Simulation summary

Formula  Symmetry  Theory  Result
LaAg3Sn2  C2/m  r²SCAN  states at Fermi level with spin-orbit coupling 0.29 per eV per atom
Co5Ir4  I4/mmm  r²SCAN  states at Fermi level with spin-orbit coupling 1.09 per eV per atom; cohesive energy with spin-orbit coupling 5.35 eV/atom